## SiO2/Si0.75Ge0.25(001) strained to Si, O atom (bonded to 2 Si at 1.63 to 1.66 Å with an angle of 130°; 3.4 Å from the defect's centre; 0.8 Å into the amorphous SiO2 from the interface) at a Si dangling bond (backed by three Si) (charge 0; spin moment 1 μB; 0.8 Å into the Si0.75Ge0.25 from the interface) in a stack
r²SCAN ΔSCF on HSE06 geometries results
remark: atoms' shifts narrowly missed their lab check; one small model of the interface; the alloy is an ordered stand-in; the mean of any spin-split line
O 1s core-electron binding energy shift (ΔCEBE), zeroed at the interior average of the amorphous SiO2 film without the defect: -1.15 eV